Calculations on I on C's site in C [Fd-3m] (charge +2, 1 unpaired electron, no free-carrier scattering) with HSE06 (partly with r2SCAN force constants) + T-matrix and Boltzmann transport (remark: the same calculation in r2SCAN missed its lab check on dopants that give free carriers; leaves out scattering by the defect's spin or reorientation; from a small supercell, whose images affect the defect strongly) yield a lattice thermal conductivity (LTC) with 1 × 10^17 defects/cm^3 at T = 300 K of 2560 W m⁻¹ K⁻¹, a κ_lat(300 K) at a defect concentration of 1×10¹⁸ cm⁻³ of 2250 W m⁻¹ K⁻¹, a 300 K lattice thermal conductivity at a defect density of 1E19 cm-3 of 1270 W m⁻¹ K⁻¹ and a κ_ph (T = 300 K, N_def = 1 × 10²⁰ cm⁻³) of 346 W m⁻¹ K⁻¹.
With r2SCAN molecular dynamics, we obtain for the recoil ejection of H2O from the surface of amorphous HfO2 with 6.7 OH per nm², then modified (added HCl: 0.8 per nm²) (single trajectory, recoil energy 1.911 eV, whole H2O group kicked along the outward surface normal, 1 O–Hf bond to the surface, group's O atom 0.73 Å below the topmost atom, 1.19 nm² cell, 0 K) (remark: may be off, as the trajectory didn't conserve energy well; a learned potential made the glass) a maximum displacement magnitude among slab atoms when the H2O has just cleared the surface of 0.32 Å.